Computed values

Compound & Space group & Case & Method & Remark & Result \\
\hline
amorphous SiOC (9 at.% C, no H, modeled as Si$_{42}$C$_{10}$O$_{64}$) & - & reaction Si-C + CH3OH → Si-OCH3 + H-C of one molecule with one Si-C bond, at one 1.94 Å bond picked for a low transition state, with the attacked Si bonded to 3 O and 1 C, and the leaving C to 4 Si at angles of 106°, 110° and 114° to the bond, before the molecule comes & r²SCAN+rVV10 & the glass is a bond-switching model & partial charge of the attacked silicon from Bader analysis 3.09 e; q$_{Bader}$(leaving C) -2.74 e \\
amorphous In-Zn-O with In:Zn = 2:1 & - & O atom (bonded to 2 In and 2 Zn at 1.96 to 2.42 Å), pristine, quenched model 7 & HSE06 on r²SCAN geometries & such values missed their lab check; a learned potential made the glass & ¹⁷O quadrupole coupling C_Q (eQV_zz/h) -1.77 MHz \\
transfer of one hydrogen atom from SiH$_2$Cl$_2$* to the surface, leaving SiHCl$_2$*, on Cl-modified NiSi(111) (Ni/Si-terminated, 6.9 preadsorbed Cl/nm²) & - & 1.16 nm² of surface per periodic cell & optB88-vdW//rev-vdW-DF2 & the same calculation in rev-vdW-DF2 missed its lab check on clean surfaces' barriers & E$_a$ from the adsorbed reactant 0.85 eV; transition-state energy relative to the gas-phase reactant 0.36 eV \\
a free-standing (011) film of 8 cation layers cut from polar orthorhombic (Pca21) ZrO2 & - & polar axis c, with 1 H2O taken up on each face per 38 Å² cell & r²SCAN+rVV10 & this method missed its lab check; includes the effect of the field from its faces' net charge; the bare film is only metastable; it may have no barrier to the lower form; only metastable & adsorption energy per H$_2$O relative to the bare film (negative if favorable) -1.953 eV \\
wurtzite GaN alloyed with Be and Hf at 4.17% and 4.17% of the cation sites, respectively & - & fully relaxed, single Ga$_{44}$Be$_2$Hf$_2$N$_{48}$ SQS, single domain & r²SCAN+rVV10 & - & clamped-ion piezoelectric constant e33 -0.89 C/m²; ion-relaxation contribution to e33 1.73 C/m²; clamped-ion elastic constant C33 455 GPa \\
CHOH adsorbed on Mo(110) precovered with 4.5 N(CH3)2 per nm² & - & 1.12 nm² cell & rev-vdW-DF2 & this method missed its lab check on clean surfaces & E$_f$ [CH$_4$(g)/H$_2$O(g)/H$_2$(g) reference] 1.24 eV \\
a-LaAlO$_3$ & - & one Kr atom, guest stationary in the most stable position of one cell, its centre 2.11 Å from the nearest atom of the empty glass, nearest guest–host pair Kr–O at 2.89 Å & r²SCAN+rVV10 & a learned potential made the glass; bonds of the glass change; counted from a lower form of the glass & highest harmonic frequency from the guest-only partial Hessian 140 cm⁻¹; harmonic vibrational frequency of the guest's 2nd highest mode with the glass atoms frozen 120 cm⁻¹; 3rd highest guest harmonic frequency in the frozen-host approximation 90 cm⁻¹ \\
Pd_2 cluster on the clean GaAs(110) surface & - & before reaction with the surface & rev-vdW-DF2 & the same calculation in r2SCAN+rVV10 missed its lab check; an atom lies within the surface & E(heaped or upright) − E(flat-lying) 0.61 eV \\
the aqueous equilibrium [WO3(OH)]⁻ + C7H6O3 ⇌ [WO2(C7H4O3)(OH)(H2O)]⁻ & - & ligand, in any protonation state: salicylate & ωB97M-V/SMD//B3LYP-D4 with 12 explicit outer waters plus a DLPNO-CCSD(T) correction found without them & not checked against measurements, and ωB97M-V/SMD's mean absolute error on binding constants is 2.5 log units & log10 equilibrium constant (25 °C) 5.1 \\
free-standing (111) slab of polar orthorhombic (Pca21) HfO$_2$ with 6 cation layers & - & polar axis c, with 1 × (OH⁻ added on the positive face and H⁺ added on the negative face), doped with 1 Si for Hf per 45 Å² cell, dopants in the outermost cation layer at the polarization's positive face & one-shot HSE06 on r²SCAN+rVV10 orbitals and geometries & not checked against measurements; sensitive to the arrangement of H; the k-mesh can miss a band edge & ionization potential E$_{vac}$ − E$_{VBM}$ at the positively polarized surface 7.33 eV; ionization potential of the negatively polarized surface 7.05 eV; electron affinity χ of the positively poled surface 1.48 eV; EA (negative polar face) 1.21 eV; computed electronic band gap (counting any surface states) 5.85 eV \\
the reactant complex of the gas-phase ligand exchange Sb(N(CH3)2)3 + AlCl3 → Sb(N(CH3)2)2Cl + Al(N(CH3)2)Cl2 & - & singlet & PW6B95-D3(BJ)//ωB97X-D3(BJ) & not checked against measurements & ΔH_298 with respect to the isolated reactants -189.8 kJ/mol \\
shorted ZrO$_2$ FeCAP (Pca21 phase, (001) orientation) with CoAl(110) on both sides & - & 8 cation planes thick, CsCl-type CoAl strained to fit the film, abrupt single-domain model, polarization counted from cubic fluorite, polarized from bottom to top, with one O moved from the film's outermost layer into the electrode at the top interface, one per 80 Å², neutral cell & PBEsol on r²SCAN+rVV10 geometries & the same calculation in r2SCAN+rVV10 missed its lab check; the electrode is strained by up to 6.5% & total-energy change for uptake of that oxygen atom by the electrode 2.46 eV \\
NbN & P-6m2, no. 187 & vacancy-mediated migration of Sb, substituting for N, as a complex with a vacant N site & r²SCAN & a structure wasn't relaxed in its final electronic state & net Bader charge of the Sb atom in the transition state -0.71 e; Sb magnetic moment at the saddle point 0 Bohr magnetons; relaxation volume at the saddle point 23.3 Å³; nearest antimony-niobium distance at the transition state 2.44 Å; nearest antimony-nitrogen distance at the transition state 2.96 Å \\
amorphous phase of In-Ga-Zn-O with 2:1:3 cation stoichiometry & - & O atom (bonded to 2 In and 2 Zn; 3.13 Å from the defect) at an O vacancy (charge +2; the missing O was bonded to 2 In and 2 Zn; nearest metals Zn at 1.8 Å, In at 2.6 Å, Zn at 2.6 Å, In at 2.7 Å and In at 3.4 Å) & LAK on r²SCAN geometries & such values missed their lab check; a learned potential made the glass; includes a lasting rearrangement of the glass & ¹⁷O quadrupole coupling C_Q (eQV_zz/h) -1.47 MHz \\
diamond-cubic Ge & Fd-3m, no. 227 & N–O defect pair ($\mathrm{N_{Ge}}$–$\mathrm{O_{i}}$), at the measured lattice, charge +1, Cs symmetry, local vibrational mode: the 2nd highest of 5 & GGA-PBEsol & - & vibrational wavenumber in the harmonic approximation using a cell with 64 sites and a single k point 503 cm⁻¹ \\
2H-AlN & - & substitutional Ru impurity at the Al site ($\mathrm{Ru_{Al}}$), charge -1, spin 1, about C3v symmetry, nucleus: Ru with 4 N at 2.11 to 2.13 Å, part of the defect and with the most spin & r²SCAN on HSE06 geometries & the ground state is unsure & Voronoi spin population of the atom 1.429 electrons \\